Calculated properties

When Rh12Mn2MoCr (#139) is calculated with r²SCAN, the total magnetic moment per atom is 0.55 μB per atom.